With r²SCAN, we obtain for Ag4In2Al (Cm) a Re(ε) at 633 nm of -22 and a dielectric loss factor ε″ at 633 nm wavelength of 20.